rev-vdW-DF2 gives an ordered monolayer of the amine C8H19N (R-NH2 → RNH2*, R = octyl) on clean α-Al<sub>2</sub>O<sub>3</sub>(0001) surface (2.56 molecules per nm², 1 per cell) (remark: this kind of calculation missed its lab check) a monolayer thickness (from the uncoated surface's top atom to the molecules', not counting H) of 6.6 Å. PBEsol on HSE06 geometries gives substitutional arsenic on the oxygen site in monoclinic gallium oxide (charge 0, spin 1/2, on the O site with 3 Ga at a mean 1.91 Å, about Cs symmetry, nucleus: Ga with 5 O at 1.94 to 2.17 Å and 1 As at 2.34 Å, 2.34 Å from the atom with the most spin, mean of 2 alike) (remark: this charge is never the stable one; the isotropic part lacks core polarization) an isotropic ⁶⁹Ga hyperfine coupling a of 90.5 MHz and an axial ⁶⁹Ga hyperfine coupling b (A∥ = a + 2b) of 6.94 MHz. DFT-PBEsol gives a random distribution of interstitial carbon in RuAl (ruthenium aluminide) [Pm-3m] (2.8 per 100 lattice sites) a shortest distance from C to the nearest C of 3.03 Å, a shortest distance from C to the nearest Al of 1.88 Å, a shortest distance from C to the nearest Ru of 1.97 Å, a shortest distance from Al to the nearest Al of 2.38 Å, a shortest distance from Al to the nearest Ru of 2.39 Å and a shortest distance from Ru to the nearest Ru of 2.81 Å. RPBE on r2SCAN+rVV10 geometries gives single Sb atom on freestanding 1H-MoTe<sub>2</sub> monolayer with an Te divacancy formed by removing the top and bottom Te atoms of one column (remark: the same calculation in r2SCAN+rVV10 missed its lab check) a binding energy (at its deepest site, against the free atom, positive if bound) of 2.35 eV, an energy relative to the free atom (at the transition state for passing through) of -1.92 eV, an energy relative to an adatom on the pristine sheet (at its deepest site) of -2.37 eV and an energy relative to an adatom on the pristine sheet (at the transition state for passing through) of -1.94 eV. r2SCAN+rVV10 gives the reaction [CH3O3S]* + MoO2Cl2 → Cl* + [CH3O3S]MoO2Cl at a full inhibitor layer of methanesulfonic acid (bound by MeSO3H + OH* → CH3SO3* + H2O; 3.4 per nm²), less one molecule per cell, on amorphous SiO2 with 4.1 OH per nm² (1.45 nm² cell) (remark: one patch of a glass that a learned potential made; the slab has a lower form) a reacting Mo-O distance at the transition state of 2.65 Å, a reacting Cl-Si distance at the transition state of 2.27 Å, a reacting Mo-Cl distance at the transition state of 2.68 Å and a reacting O-Si distance at the transition state of 2.08 Å. transition-state theory on rev-vdW-DF2//r2SCAN+rVV10 gives bis(acetylacetonato)dioxomolybdenum adsorbed on amorphous Ta2O5 with 4.7 OH per nm² (1.27 nm² cell, gas at 10 Pa) (remark: not checked against measurements; one patch of a glass that a learned potential made; the slab has a lower form) a log10 of the equilibrium fractional coverage by the intact molecule, ignoring reactions (250 °C) of -2.6. DFT-HSE06 gives Ru on Be's site in wurtzite BeO [P63mc] (remark: a further charge may be stable) a lowest stable charge of -4 e. LAK on r2SCAN geometries gives an O atom (bonded to 3 In and 1 Zn; 2.65 Å from the defect) at interstitial H (charge -1; as H on metal; nearest metals Zn at 1.7 Å, Zn at 1.8 Å, In at 3.1 Å, In at 3.4 Å and Zn at 3.7 Å) in InGaZnO<sub>4</sub> in a low-density amorphous state at 5.24 g/cm³ (remark: such values missed their lab check; a learned potential made the glass; the structure isn't a minimum in HSE06; usually not the lowest form at this charge; includes a lasting rearrangement of the glass) a quadrupole coupling C_Q of ¹⁷O of -2.14 MHz. r2SCAN ΔSCF predicts that an In atom (neighbours O at 2.13, 2.14, 2.17, 2.27 and 2.34 Å; H at 1.85 Å; nearest metal In at 3.15 Å; 1.84 Å from the defect) at interstitial H (charge -1; as H on metal; nearest metals In at 1.8 Å, In at 1.9 Å, Zn at 3.1 Å, In at 3.3 Å and Ga at 3.3 Å) in amorphous oxide with a metal composition of In:Ga:Zn = 4:1:1 (remark: not checked against measurements; a learned potential made the glass; usually not the lowest form at this charge; without the cell's charged background, about 0.2 eV higher per unit of positive charge) has a core-level In 3d binding-energy shift (relative to its element's mean in the defect-free film) of -0.04 eV. HSE06 on r2SCAN+rVV10 geometries gives AlN:Er (41.7 cat%), layered hexagonal structure with the layers fixed flat (stress-free, one quasi-random Al28Er20N48 cell) (remark: this method missed its lab check; 4f levels left out) a calculated band gap (counting any defect levels) of 2.38 eV. ωB97X-D3(BJ) predicts that gaseous Ge(vinyl)3⁺ (singlet, cation of: trivinylgermanium) has a Hirshfeld charge on the Ge atom of 0.63 e and a Hirshfeld charge on each vinyl ligand of 0.12 e. r2SCAN+rVV10 on rescaled rev-vdW-DF2 geometries gives one Br atom filling a single Ni vacancy 0.2 Å beneath the Al/Ni-terminated (110) facet of NiAl (Br relaxes off the site) (remark: the same calculation in rev-vdW-DF2 missed its lab check on pure metals) a substitution energy (Br taken from gaseous HBr minus ½ H2, Ni returned to ferromagnetic solid Ni) of -0.66 eV and a segregation energy (from the like site 4.2 Å deep, negative if this site is favored) of -6.12 eV.